At the r2SCAN level, Au4N3Br2Cl (C2) (remark: doubtful) shows a mean distance to the nearest neighbour of 2.157 Å and a shortest distance from N to its first shell of neighbours of 2.000 Å.
According to PBEsol, Bi1 Co3 Li2 O8 (R-3m) (constrained to the Li2Co3TaO8 lattice) has a mean distance to the nearest neighbour of 1.906 Å and a mean distance from the Bi site to its 6 nearest neighbours of 2.095 Å.
According to PBEsol, LiCu (Pm-3m) (remark: doubtful) has a mean distance to the nearest neighbour of 2.528 Å, a lattice constant a of 2.919 Å and a mean distance from the Cu site to its 8 nearest neighbours of 2.528 Å.
At the PBEsol level, t-zirconia (+2.4% biaxial strain in (001), no Poisson relaxation) shows a mean distance to the nearest neighbour of 2.096 Å, a shortest distance from Zr to its first shell of neighbours of 2.096 Å and a longest distance from Zr to its first shell of neighbours of 2.096 Å.
According to rev-vdW-DF2, germanium monosulfide (GeS) (Cmcm) (constrained to the SnS lattice) has a mean distance to the nearest neighbour of 2.352 Å and a mean distance from the Ge site to its 5 nearest neighbours of 2.786 Å.
According to PBE, C2 Nb1 W1 (R-3m) (constrained to the CrNbC2 lattice) has a mean distance to the nearest neighbour of 2.152 Å and a mean distance from the W site to its 6 nearest neighbours of 2.144 Å.
According to LDA, molybdenum monocarbide (MoC) (P63/mmc) (constrained to the MoN lattice) has a mean distance to the nearest neighbour of 2.150 Å and a mean distance from the C site to its 6 nearest neighbours of 2.150 Å.
According to PBE, Mg1 S4 Se1 Zn4 (R3m) (+4.5% strain along [0001], no Poisson relaxation) has a mean distance to the nearest neighbour of 2.433 Å, a shortest distance from Mg to its first shell of neighbours of 2.531 Å and a longest distance from Mg to its first shell of neighbours of 2.557 Å.
According to PBE, C2 Si1 W1 (P63mc) (+3% biaxial strain in (0001), no Poisson relaxation) has a mean distance to the nearest neighbour of 1.983 Å, a shortest distance from W to its first shell of neighbours of 2.068 Å and a longest distance from W to its first shell of neighbours of 2.141 Å.
According to PBE, ordered Zr0.75Hf0.25O2 (Amm2) (-3% strain along [100], no Poisson relaxation) has a mean distance to the nearest neighbour of 2.058 Å, a shortest distance from Zr to its first shell of neighbours of 2.052 Å and a longest distance from Zr to its first shell of neighbours of 2.080 Å.
At the PBEsol level, L12 Pt3Ga (Pm-3m) (+1.5% uniaxial strain along [111], other dimensions held) shows a mean distance to the nearest neighbour of 2.750 Å, a shortest distance from Ga to its first shell of neighbours of 2.750 Å and a longest distance from Ga to its first shell of neighbours of 2.778 Å.
At the PBE+D3(BJ) level, Br2 Mo1 N2 Nb1 (P-6m2) (constrained to the NbMoN2I2 lattice) shows a mean distance to the nearest neighbour of 2.244 Å and a mean distance from the Br site to its 3 nearest neighbours of 2.661 Å.
At the r2SCAN level, Mo2 N3 W1 (C2/m) (+1.8% [100]/[010] shear strain) shows a mean distance to the nearest neighbour of 2.158 Å, a shortest distance from W to its first shell of neighbours of 2.149 Å and a longest distance from W to its first shell of neighbours of 2.186 Å.
According to r2SCAN, C1 Ge1 Nb2 (R-3m) (constrained to the Nb2CSi lattice) has a mean distance to the nearest neighbour of 2.323 Å and a mean distance from the Ge site to its 6 nearest neighbours of 2.752 Å.
According to PBEsol, ordered In0.4Ga0.6As (R3m) (constrained to the In2Ga3P5 lattice) has a mean distance to the nearest neighbour of 2.408 Å and a mean distance from the As site to its 4 nearest neighbours of 2.436 Å.
According to PBEsol, Cu1 F6 Sn1 (R-3) (+2% strain along [0001], no Poisson relaxation) has a mean distance to the nearest neighbour of 1.996 Å, a shortest distance from Sn to its first shell of neighbours of 1.994 Å and a longest distance from Sn to its first shell of neighbours of 1.994 Å.
According to PBE, Hf1 O6 Sn1 Zn2 (R3) (+1.5% [0001]/[11-20] shear strain) has a mean distance to the nearest neighbour of 2.004 Å, a shortest distance from Sn to its first shell of neighbours of 2.072 Å and a longest distance from Sn to its first shell of neighbours of 2.119 Å.
According to PBE, a sheet of ZrPtS3Se has a mean distance to the nearest neighbour of 2.455 Å, a height between the outermost atoms of 3.127 Å, a lattice constant a of 3.653 Å, a lattice constant b of 6.051 Å and a mean distance from the Zr site to its 6 nearest neighbours of 2.598 Å.
According to PBEsol, potassium hexafluorotitanate (K2TiF6) (P-3m1) (+1.5% [11-20]/[1-100] shear strain) has a mean distance to the nearest neighbour of 2.078 Å, a shortest distance from Ti to its first shell of neighbours of 1.871 Å and a longest distance from Ti to its first shell of neighbours of 1.874 Å.
According to r2SCAN, Be1 S4 Zn3 (P3m1) (+2% biaxial strain in (11-20), no Poisson relaxation) has a mean distance to the nearest neighbour of 2.274 Å, a shortest distance from Be to its first shell of neighbours of 2.134 Å and a longest distance from Be to its first shell of neighbours of 2.289 Å.
According to PBEsol, wurtzite MgO (P63mc) (+2.25% shear strain between [1-100] and [11-20]) has a mean distance to the nearest neighbour of 1.973 Å, a shortest distance from O to its first shell of neighbours of 1.973 Å and a longest distance from O to its first shell of neighbours of 1.993 Å.
According to PBEsol, K2OsBr6 (Fm-3m) (+2% uniaxial strain along [001], other dimensions held) has a mean distance to the nearest neighbour of 2.729 Å, a shortest distance from Br to its first shell of neighbours of 2.475 Å and a longest distance from Br to its first shell of neighbours of 2.481 Å.
At the PBEsol level, ordered Sc0.5Al0.5N (P-3m1) (+1.5% biaxial strain in (0001), no Poisson relaxation) shows a mean distance to the nearest neighbour of 2.148 Å, a shortest distance from N to its first shell of neighbours of 2.098 Å and a longest distance from N to its first shell of neighbours of 2.208 Å.
At the PBEsol level, α-quartz silica (+2.4% biaxial strain in (0001), no Poisson relaxation) shows a mean distance to the nearest neighbour of 1.622 Å, a shortest distance from Si to its first shell of neighbours of 1.622 Å and a longest distance from Si to its first shell of neighbours of 1.624 Å.